{"formula": "gas-phase ion-pair formation e⁻ + AlMe2(OtBu) → AlMe2⁺ + OtBu⁻ + e⁻", "xc": "B2GP-PLYP-D3(BJ)//ωB97X-D3(BJ)", "remark": "not checked against measurements", "thermochemical threshold at 0 K [eV]": 9.40}
{"formula": "dissociative ionization of gaseous SnCl2(OH)2 by electron impact to give SnCl2(OH) + OH⁺ + 2 e⁻", "xc": "CCSD(T)//ωB97X-D3(BJ)", "remark": "not checked against measurements", "thermochemical threshold at 0 K [eV]": 16.70}
{"formula": "the gas-phase dissociative ionization e⁻ + IrCp(C2Me2) → IrCp⁺ + MeC≡CMe + 2 e⁻", "case": "C2Me2: 2-butyne", "xc": "ωB97M-V//ωB97X-D3(BJ)", "remark": "not checked against measurements", "thermochemical threshold at 0 K [eV]": 10.62}
{"formula": "gas-phase ion-pair formation e⁻ + AlMe(NHtBu) → Al(NHtBu)⁺ + CH3⁻ + e⁻", "xc": "r²SCAN-D4//ωB97X-D3(BJ)", "remark": "not checked against measurements", "thermochemical threshold at 0 K [eV]": 9.44}
{"formula": "gas-phase dissociative ionization e⁻ + Hf(OMe)4(OH2) → Hf(OMe)4 + H2O⁺ + 2 e⁻", "xc": "B2GP-PLYP-D3(BJ)//ωB97X-D3(BJ)", "remark": "not checked against measurements", "thermochemical threshold at 0 K [eV]": 12.89}
{"formula": "gas-phase dissociative ionization e⁻ + AlH2(NHtBu) → AlH2⁺ + NHtBu + 2 e⁻", "xc": "CCSD(T)//ωB97X-D3(BJ)", "remark": "not checked against measurements", "thermochemical threshold at 0 K [eV]": 11.51}
{"formula": "gas-phase EI fragmentation IrOF2 + e⁻ → [IrOF]⁺ + F + 2e⁻", "xc": "B2GP-PLYP-D3(BJ)//ωB97X-D3(BJ)", "remark": "not checked against measurements; spin-contaminated", "thermochemical threshold at 0 K [eV]": 13.89}
{"formula": "the gas-phase dissociative ionization e⁻ + SiF3(OAc) → SiF3⁺ + OAc + 2 e⁻", "xc": "r²SCAN-D4//ωB97X-D3(BJ)", "remark": "not checked against measurements", "thermochemical threshold at 0 K [eV]": 14.15}
{"formula": "gas-phase dissociative ionization e⁻ + dmamp → (CH3)2NCH2C(O)CH3⁺ + CH3 + 2 e⁻", "case": "parent molecule: 1-dimethylamino-2-methyl-2-propoxyl radical", "xc": "ωB97M-V//ωB97X-D3(BJ)", "remark": "not checked against measurements", "thermochemical threshold at 0 K [eV]": 7.81}
{"formula": "BO⁻ formation from gaseous BO(OH) by electron-induced dipolar dissociation with loss of OH⁺", "xc": "CCSD(T)//ωB97X-D3(BJ)", "remark": "not checked against measurements", "thermochemical threshold at 0 K [eV]": 16.45}
{"formula": "Li(allyl)(g) + e⁻ → Li(g) + allyl⁻(g)", "xc": "ωB97M-V//ωB97X-D3(BJ)", "remark": "not checked against measurements", "thermochemical threshold at 0 K [eV]": 1.74}
{"formula": "the gas-phase dissociative ionization e⁻ + C5Me5 → C9H12 (SMILES CC1=C(C)C(C)=C(C)[C]1) + CH3⁺ + 2 e⁻", "case": "parent molecule: pentamethylcyclopentadienyl radical", "xc": "PBE0-D3(BJ)//ωB97X-D3(BJ)", "remark": "not checked against measurements", "thermochemical threshold at 0 K [eV]": 14.44}
{"formula": "gas-phase dissociative ionization e⁻ + MoCp2Br → MoCp2 + Br⁺ + 2 e⁻", "xc": "PBE0-D3(BJ)//ωB97X-D3(BJ)", "remark": "not checked against measurements", "thermochemical threshold at 0 K [eV]": 14.69}
{"formula": "gas-phase dissociative electron attachment e⁻ + SiH3(NsBu2) → SiH3⁻ + NsBu2", "xc": "ωB97M-V//ωB97X-D3(BJ)", "remark": "not checked against measurements", "thermochemical threshold at 0 K [eV]": 2.30}
{"formula": "gas-phase ion-pair formation e⁻ + Si(NMe2)3(OH) → Si(NMe2)2(OH)⁺ + NMe2⁻ + e⁻", "xc": "r²SCAN-D4//ωB97X-D3(BJ)", "remark": "not checked against measurements", "thermochemical threshold at 0 K [eV]": 9.00}
{"formula": "dissociative ionization of gaseous Mo(CO)5(N2) by electron impact to give Mo(CO)4(N2) + CO⁺ + 2 e⁻", "xc": "PBE0-D3(BJ)//ωB97X-D3(BJ)", "remark": "not checked against measurements", "thermochemical threshold at 0 K [eV]": 15.66}
{"formula": "gas-phase ion-pair dissociation e⁻ + AlHCl → AlCl⁺ + H⁻ + e⁻", "xc": "r²SCAN-D4//ωB97X-D3(BJ)", "remark": "not checked against measurements", "thermochemical threshold at 0 K [eV]": 10.04}
{"formula": "gas-phase ion-pair formation e⁻ + Sn(NHMe)(NEtMe) → Sn(NHMe)⁻ + NEtMe⁺ (rearranged) + e⁻", "xc": "PBE0-D3(BJ)//ωB97X-D3(BJ)", "remark": "not checked against measurements", "thermochemical threshold at 0 K [eV]": 7.16}
{"formula": "gas-phase DEA channel Ni(OAc)2 + e⁻ → Ni(OAc)⁻ + OAc", "xc": "PBE0-D3(BJ)//ωB97X-D3(BJ)", "remark": "not checked against measurements; a ground state's spin is unsure", "thermochemical threshold at 0 K [eV]": 3.24}
{"formula": "gas-phase dissociative ionization e⁻ + Ru(allyl)Cl(CO)2 → Ru(allyl)(CO)2 + Cl⁺ + 2 e⁻", "xc": "ωB97M-V//ωB97X-D3(BJ)", "remark": "not checked against measurements", "thermochemical threshold at 0 K [eV]": 16.06}
{"formula": "the gas-phase dissociative electron attachment e⁻ + Zn(OH)(iPr-amd) → Zn(OH)⁻ + iPr-amd", "case": "iPr-amd: N,N'-diisopropylacetamidinato", "xc": "PBE0-D3(BJ)//ωB97X-D3(BJ)", "remark": "not checked against measurements", "thermochemical threshold at 0 K [eV]": 2.13}
{"formula": "dissociative attachment of a free electron to CCl2Br (gas phase, products CClBr⁻ and Cl)", "xc": "ωB97M-V//ωB97X-D3(BJ)", "remark": "not checked against measurements", "thermochemical threshold at 0 K [eV]": 1.19}
{"formula": "electron-attachment-induced cleavage of vapor-phase MoCl4I into neutral MoCl3I and the atomic chlorine anion", "xc": "r²SCAN-D4//ωB97X-D3(BJ)", "remark": "not checked against measurements", "thermochemical threshold at 0 K [eV]": -1.45}
{"formula": "the gas-phase dissociative electron attachment e⁻ + GeOCl → GeO⁻ + Cl", "xc": "B2GP-PLYP-D3(BJ)//ωB97X-D3(BJ)", "remark": "not checked against measurements", "thermochemical threshold at 0 K [eV]": 0.93}